DFT results

GaN:In (8.33 cat%), layered hexagonal structure with the layers fixed flat (-1% biaxial strain relative to the wurtzite phase's (0001) plane, one Ga44In4N48 SQS cell) was studied in r2SCAN meta-GGA (remark: not checked against measurements), where its relative energy with respect to the wurtzite film equals 604.2 meV per formula unit. AlN with dual cation substitution by Mg (16.7%) and Zr (16.7%) in the layered-hexagonal (h-BN-type) phase, layers held planar (-2% biaxial strain relative to the wurtzite phase's (0001) plane, one Al32Mg8Zr8N48 SQS cell) was studied in DFT-LDA (remark: not checked against measurements), where its relative energy with respect to the wurtzite film equals 361.5 meV per formula unit. GaN with dual cation substitution by Ca (16.7%) and Si (16.7%) in the layered-hexagonal (h-BN-type) phase, layers held planar (-2% biaxial strain relative to the wurtzite phase's (0001) plane, one Ga32Ca8Si8N48 SQS cell) was studied in r2SCAN meta-GGA (remark: not checked against measurements), where its relative energy with respect to the wurtzite film equals 517.9 meV per formula unit. Within GGA-PBEsol, AlN with dual cation substitution by Zn (8.33%) and Ti (8.33%) in the layered-hexagonal (h-BN-type) phase, layers held planar (-2% biaxial strain relative to the wurtzite phase's (0001) plane, one Al40Zn4Ti4N48 SQS cell) (remark: not checked against measurements) is found to have a relative energy with respect to the wurtzite film of 470.5 meV per formula unit. Within r2SCAN meta-GGA, GaN with dual cation substitution by Ca (8.33%) and Si (8.33%) in the layered-hexagonal (h-BN-type) phase, layers held planar (-2% biaxial strain relative to the wurtzite phase's (0001) plane, one Ga40Ca4Si4N48 SQS cell) (remark: not checked against measurements) is found to have a relative energy with respect to the wurtzite film of 616.3 meV per formula unit. Within DFT-LDA, layered hexagonal (held flat) AlN with Y on 33.3% of the cation sites (clamped to the wurtzite phase's (0001) plane at -1% biaxial strain, one quasi-random Al32Y16N48 cell) (remark: not checked against measurements) is found to have a relative energy with respect to the wurtzite film of 365.4 meV per formula unit. layered hexagonal (held flat) Al0.75Sc0.25N with Si on 6.25% of the cation sites and compensating vacancies on 2.08% of the cation sites (clamped to the wurtzite phase's (0001) plane at +2% biaxial strain, one quasi-random Al32Sc12Si3N48 cell) was studied in r2SCAN meta-GGA (remark: not checked against measurements), where its relative energy with respect to the wurtzite film equals 180.3 meV per formula unit. h-BN-like Al0.75Sc0.25N with 6.25% Zr and 2.08% compensating vacancies on the cation sublattice, constrained to be planar (-3% biaxial strain relative to the wurtzite phase's (0001) plane, one Al32Sc12Zr3N48 SQS cell) was studied in DFT-LDA (remark: not checked against measurements), where its relative energy with respect to the wurtzite film equals 346.7 meV per formula unit.